Computed values

ωB97M-V/SMD//B3LYP-D4 predicts that the second intermediate in the aqueous cleavage of the Ge-Ge bond of Ge(GeH3)2F-GeH3 (a cluster model of germanium) by HF2⁻ (3 further explicit waters, etchant at 1 mol/L, associative path; at this point: with the bond broken and a new group on the center) has a central Ge atomic charge (IAO) of 1.01 e and a q<sub>IAO</sub>(leaving Ge) of -0.34 e. PBEsol ΔSCF on r2SCAN+rVV10 geometries predicts that a Cl atom (in Cl2HSi; bonded to Si; accepting an H bond from O; one of 2 alike) of the adsorbed product of the step O-H* + SiHCl3 → O-SiHCl2* + HCl on hydroxylated α-Al2O3(0001), with 15.3 bridging OH per nm² (coverage 0.73 per nm²) (remark: its lab check passed, but had no case like this; the product may have lower forms) has an E<sub>B</sub>(Cl 2p3/2) (adsorbate-free surface E<sub>vac</sub> = 0, calibrated to one experimental line) of 204.08 eV.